Computed values

Formula  Symmetry  System  Theory  Remark  Result
WTa  Cmmm  -  MACE-MPA-0 (machine-learned potential)  -  GH 95.18 GPa; Hill Young's modulus EH 258.0 GPa; isotropic Poisson ratio (VRH) 0.355; longitudinal wave velocity of the polycrystalline aggregate 4.877 km s⁻¹; isotropic aggregate VS 2.310 km s⁻¹; Debye temperature (elastic) 301.1 K
Sn3Si5  #156  -  GGA-PBE  -  cell volume per atom 25.6 Å³ per atom
SbB3N4  #44  -  PET-MAD-S 1.6 (machine-learned potential)  doubtful: it includes the strain energy of another functional's geometry  ΔHf -0.05 eV atom⁻¹
W2Ti  #65  -  r2SCAN+rVV10  -  cell volume per atom 15.8 Å³ per atom
PtAgSn2  P-3m1  on the lattice of PtCuSn2  GGA-PBE  -  DOS near EF (about ±0.2 eV) 0.406 states/eV per atom; Fermi velocity averaged over the Fermi surface 8.353 10⁵ m/s
La2Y2Al2O9  P3m1  -  GGA-PBE  doubtful  hole effective mass mh* harmonically averaged over directions 6.978 m₀
CdCl2  -  free-standing 2D crystal  SCAN  -  ΔHf -1.32 eV atom⁻¹
CdPO3  #146  uniaxial strain ∥ [0001]: +1.2%  DFT-LDA  -  average electron effective mass 1.52 m₀
MgCuZn4O6  P3m1  -3% biaxial strain in the (0001) plane  MACE-MPA-0 (machine-learned potential)  -  cell volume per atom 11.9 Å³ per atom
Al6P4AsSb  #8  -  GFN1-xTB (tight binding)  -  GH 32.42 GPa; Hill Young's modulus EH 84.23 GPa; isotropic Poisson ratio (VRH) 0.299; empirical Vickers hardness estimate 4.895 GPa; longitudinal wave velocity of the polycrystalline aggregate 6.089 km s⁻¹; isotropic aggregate VS 3.260 km s⁻¹
AgAl  #12  biaxial ε∥ = -0.5%, (100) plane  EAM (force field)  -  E(ε) − E(0) 0.422 meV per atom; direction-averaged in-plane stress σip (positive for tension) -0.847 GPa
Cu5IrWTi3  #38  at a pressure of 8 GPa  r²SCAN  -  d_max from Cu to its first coordination shell 3.058 Å; dilatation ΔV/V -3.872 %